Calculated properties

A Ga atom (bonded to 4 O; 3.97 Å from the defect) at an O vacancy (charge +2; the missing O was bonded to 2 Ga; nearest metals Ga at 2.5 Å, Ga at 2.9 Å, Ga at 3.2 Å, Ga at 3.4 Å and Ga at 3.6 Å) in amorphous Ga2O3 was studied in LAK on r2SCAN geometries (remark: such values missed their lab check; a learned potential made the glass; includes a lasting rearrangement of the glass), where its quadrupole interaction constant C_Q of the ⁷¹Ga nucleus equals -12.0 MHz. A C atom (bonded to 3 H and N; one of 8 alike) of intact adsorbed Hf(NMe2)4 on a-Si<sub>3</sub>N<sub>4</sub> with 4.3 F/nm² and 4.3 NH/nm² (coverage 0.86 per nm²) was studied in PBEsol ΔSCF on r2SCAN+rVV10 geometries (remark: not checked against measurements; one small patch, and a learned potential made the glass; the surface is metastable, as it has a lower form), where its core-level C 1s binding-energy shift relative to C bonded to 3 H and N in gaseous Hf(NMe2)4, a mean over 8 such atoms equals -0.11 eV. Within rev-vdW-DF2, the reaction cyclo[CH(CH3)CH2N(CH3)2SiO]* → SiN(CH2CH(CH3)(O))(CH3)2* on Ni(111) (remark: not checked against measurements) is found to have an energy change of the surface reaction, each species adsorbed on its own of 1.00 eV. Within r2SCAN meta-GGA, a Zn atom (neighbours O at 1.89, 1.93, 1.99 and 2.07 Å; nearest metal Zn at 2.82 Å; 2.58 Å from the defect) at interstitial H (charge +1; as a hydroxyl; nearest metals Zn at 2.3 Å, Zn at 2.3 Å, Zn at 2.6 Å, Zn at 2.9 Å and In at 3.0 Å) in amorphous In-Zn-O with In:Zn = 1:1 (remark: not checked against measurements; a learned potential made the glass; without the cell's charged background, about 0.2 eV higher per unit of positive charge; with the core hole its sign may differ) is found to have a Zn 1s binding energy shift without final-state effects, relative to the Zn average in the defect-free film of 0.18 eV and an initial-state zinc 1s core-electron binding energy minus that of the same atom without the defect of 0.24 eV. S on O's site next to S on O's site in monoclinic HfO2 (P21/c) (charge +2, on the O site with 3 Hf at 2.04 to 2.14 Å) was studied in r2SCAN meta-GGA (remark: such values missed their lab check, which had only other elements; the frozen core may make Hf's shifts 10 to 20% too large), where its Hf 4f binding energy shift relative to defect-free bulk in the initial-state approximation (single atom 2.1 Å from the defect centre) equals 0.38 eV, its Hf 4f binding energy shift relative to defect-free bulk in the initial-state approximation (single atom 2.6 Å from the defect centre) equals 0.69 eV, its Hf 4f binding energy shift relative to defect-free bulk in the initial-state approximation (single atom 3.1 Å from the defect centre) equals 0.33 eV, its Hf 4f binding energy shift relative to defect-free bulk in the initial-state approximation (single atom 3.3 Å from the defect centre) equals 0.69 eV and its Hf 4f binding energy shift relative to defect-free bulk in the initial-state approximation (single atom 3.5 Å from the defect centre) equals 0.61 eV. Within RPBE//r2SCAN+rVV10, a neutral B atom on Ga's site in H-passivated GaP(001) with a 2×2 reconstruction (one H on each dimer, 1.18 nm² cell) (remark: r2SCAN+rVV10 missed its lab check) is found to have a segregation energy from the tenth atomic layer to the second atomic layer (negative if favourable) of -0.18 eV, a segregation energy from the tenth atomic layer to the fourth atomic layer (negative if favourable) of -0.46 eV, a segregation energy from the tenth atomic layer to the sixth atomic layer (negative if favourable) of -0.01 eV and a segregation energy from the tenth atomic layer to the eighth atomic layer (negative if favourable) of -0.11 eV. An O atom (bonded to 1 In and 2 Ga; 3.61 Å from the defect) (the lower in shift of 2 such) at an O vacancy with one H 2.7 Å away (charge -1; as H on metal; the missing O was bonded to 1 In and 2 Ga; the metals nearest to the vacant site are Ga at 0.8 Å, In at 2.3 Å, Ga at 2.8 Å, Ga at 3.2 Å and Ga at 3.5 Å) in amorphous In-Ga-O with In:Ga = 1:2 was studied in r2SCAN meta-GGA (remark: not checked against measurements; a learned potential made the glass; metals trap two of the electrons, and in HSE06 such forms are almost never as stable as charge +1; without the cell's charged background, about 0.2 eV higher per unit of positive charge; with the core hole its sign may differ), where its O 1s binding energy shift without final-state effects, relative to the O average in the defect-free film equals -0.39 eV and its initial-state oxygen 1s core-electron binding energy minus that of the same atom without the defect equals 0.10 eV. Within DFT-LDA, Zn- and Mo-codoped o-ZrO<sub>2</sub> (Pca2₁), Zn at 3.12% and Mo at 3.12% of the cation sublattice (stress-free, one quasi-random Zr30ZnMoO64 cell, lowest unconstrained path found for polarization reversal in 32 formula units) (remark: not checked against measurements) is found to have an energy barrier to polarisation reversal, ΔE<sub>b</sub> of 18.8 meV per formula unit.